wurtzite gallium nitride, boron-lithium pair (B_Ga–Li_Ga), in its lowest form at each charge; DD-r2SCAN (remark: not checked against measurements); relaxation volume in charge state -1 with the Fermi level at the valence band maximum: -10.0 Å³; relaxation volume in charge state -1 with the Fermi level at the conduction band minimum: -16.1 Å³; slope of defect formation energy vs. (001) biaxial tensile strain, charge state -1, Fermi level at VBM: 207 meV/%; dE_f/dε for uniaxial stress ∥ [100] (ε > 0 in tension, q = -1, E_F = E_VBM, min. over orientations): 42 meV/%; upper limit over orientations of the formation energy vs. tensile strain slope, uniaxial stress along [100], charge -1, Fermi energy at the valence band edge: 90 meV/%
[Hf(OH)₄(H₂O)₂](aq) + HSO₄⁻(aq) + H⁺(aq) ⇌ [Hf(SO₄)(OH)₂(H₂O)₃](aq) + H₂O, ligand, in any protonation state: sulfate; ωB97M-V/SMD//B3LYP-D4 with 12 explicit outer waters (remark: not checked against measurements, and ωB97M-V/SMD's mean absolute error on binding constants is 1.8 log units); logarithm of the equilibrium constant (log_10 K) at 25 °C: 11.2; standard reaction free energy ΔG° at 25 °C: -63.9 kJ mol⁻¹
a-In–Ga–Zn–O with cation ratio In:Ga:Zn = 3:2:1, O atom (neighbours Ga at 1.87 Å (which has 5 O), Ga at 2.00 Å (5 O), In at 2.25 Å (6 O); 2.87 Å from the defect) at an O vacancy holding one H (charge 0; as H on metal; the missing O was bonded to 1 In, 1 Ga and 1 Zn; nearest metals Ga at 1.9 Å, In at 2.0 Å, Zn at 2.3 Å, In at 2.8 Å and Ga at 3.0 Å); HSE06 on r2SCAN geometries (remark: not checked against measurements; a learned potential made the glass; it may ionize in a larger cell; this form is never the stable one in HSE06); ¹⁷O isotropic hfcc: -41.4 MHz; ¹⁷O hyperfine tensor eigenvalue closest to zero: -34.8 MHz; principal value of A(¹⁷O) with the second-largest magnitude: -34.9 MHz; ¹⁷O hyperfine principal value (largest in magnitude): -54.5 MHz
clean Cu(111), HfCl4 adsorbed on a full inhibitor layer of 1,3-dimethylimidazol-2-ylidene (bound by IMe → C5H7N2* + ½ H2; 3.4 per nm²), less one molecule per cell,, 1.48 nm² cell; transition-state theory on rev-vdW-DF2//r2SCAN+rVV10 (remark: not checked against measurements; with estimated vibrations); Arrhenius E_des for intact molecular desorption at 250 °C: 0.68 eV; log10 of the first-order rate constant for molecular desorption in s⁻¹ at 150 °C: 8.7; log10 of the first-order rate constant for molecular desorption in s⁻¹ at 250 °C: 10.3; log10 of the first-order rate constant for molecular desorption in s⁻¹ at 350 °C: 11.3